Calculated properties

monoclinic Rh3GeBi2 (space group Cm), substitutional Pb impurity at the Bi site, substitution level 1/12
functional: r²SCAN
mean density of states in a window of roughly ±0.4 eV centred on EF: 0.505 states/eV per atom

tetragonal Bi3Hf2Cu (space group P-4m2)
functional: vdW-DF
mean density of states in a window of roughly ±0.4 eV centred on EF: 0.567 states/eV per atom

Zr2Sn (space group I4/mcm)
functional: HSE
mean density of states in a window of roughly ±0.4 eV centred on EF: 0.372 states/eV per atom

triclinic Zr3Hf2YN6 (space group P-1), neutral Zr vacancy (site 2 of 2), 36-site supercell
functional: GGA-PBEsol
mean density of states in a window of roughly ±0.4 eV centred on EF: 0.252 states/eV per atom

trigonal Ga2Cu2ScY (space group P-3m1), substitutional Ti impurity at the Sc site, substitution level 1/6
functional: GGA-PBEsol
mean density of states in a window of roughly ±0.4 eV centred on EF: 0.594 states/eV per atom

Pd2GeSi (space group P4mm), Ag substituting for Pd (10-fold site), 1 in 16
functional: GGA-PBEsol
mean density of states in a window of roughly ±0.4 eV centred on EF: 0.319 states/eV per atom

Cr3Si-type PtNb3, substitutional W impurity at the Nb site, substitution level 1/24
functional: HSE
mean density of states in a window of roughly ±0.4 eV centred on EF: 0.860 states/eV per atom

tetragonal RuV5Si2 (space group P-4m2)
functional: optB86b-vdW
mean density of states in a window of roughly ±0.4 eV centred on EF: 0.624 states/eV per atom

rhombohedral Zr2HfSrN4 (space group R3m), substitutional Pb impurity at the Zr site (site 2 of 2), substitution level 1/8
functional: GGA-PBEsol
remark: doubtful
mean density of states in a window of roughly ±0.4 eV centred on EF: 0.256 states/eV per atom

CaZnGa3 (space group I-4m2), neutral Ca-on-Zn antisite, 25-atom cell
functional: r²SCAN
mean density of states in a window of roughly ±0.4 eV centred on EF: 0.223 states/eV per atom

tetragonal BiZr8 (space group I4/mmm), neutral Bi self-interstitial, 27-site supercell
functional: AM05
mean density of states in a window of roughly ±0.4 eV centred on EF: 1.119 states/eV per atom

WC-type niobium(III) nitride, substitutional As impurity at the Nb site, substitution level 1/18
functional: HSE
mean density of states in a window of roughly ±0.4 eV centred on EF: 0.086 states/eV per atom

orthorhombic Al2Zn2Ca (space group Cmme), substitutional Tl impurity at the Al site (5-fold site), substitution level 1/12
functional: LDA
mean density of states in a window of roughly ±0.4 eV centred on EF: 0.345 states/eV per atom

cubic AgAuSb (space group F-43m), neutral C interstitial defect, 24-site supercell
functional: LDA
mean density of states in a window of roughly ±0.4 eV centred on EF: 0.373 states/eV per atom

Sn6Sb2TeSe3 (space group P-1)
functional: r²SCAN
mean density of states in a window of roughly ±0.4 eV centred on EF: 0.450 states/eV per atom

monoclinic Pd4La3 (space group P21/m)
functional: r²SCAN
mean density of states in a window of roughly ±0.4 eV centred on EF: 0.595 states/eV per atom

cubic InTi3 (space group Pm-3m), substitutional Au impurity at the In site, substitution level 1/8
functional: BLYP
mean density of states in a window of roughly ±0.4 eV centred on EF: 1.460 states/eV per atom

V3Al2C (space group P4132)
functional: HISS
mean density of states in a window of roughly ±0.4 eV centred on EF: 0.332 states/eV per atom

cubic SnCu4Sc (space group F-43m), substitutional Zn impurity at the Cu site, substitution level 1/16
functional: LDA
mean density of states in a window of roughly ±0.4 eV centred on EF: 0.619 states/eV per atom

RuAgSn4 (space group Fmmm), neutral Ru interstitial, 24-atom cell
functional: r²SCAN
mean density of states in a window of roughly ±0.4 eV centred on EF: 0.329 states/eV per atom

monoclinic Bi4Rh (space group C2/m)
functional: HSE
mean density of states in a window of roughly ±0.4 eV centred on EF: 0.467 states/eV per atom

MnIr8 (space group I4/mmm), neutral Ir vacancy (next to 11 Ir and 1 Mn), 27-atom cell
functional: GGA-PBEsol
mean density of states in a window of roughly ±0.4 eV centred on EF: 0.991 states/eV per atom
degree of spin polarisation around EF: 4.18 %
maximum local spin moment: 2.560 Bohr magnetons

HfZrMoIr (space group F-43m)
functional: HSE
mean density of states in a window of roughly ±0.4 eV centred on EF: 0.613 states/eV per atom

monoclinic Ga3PtY4 (space group Cm), neutral Ga self-interstitial, 32-site supercell
functional: GGA-PBEsol
remark: doubtful: it relaxed to a cell whose proportions differ from the given one's by over 8%
mean density of states in a window of roughly ±0.4 eV centred on EF: 0.731 states/eV per atom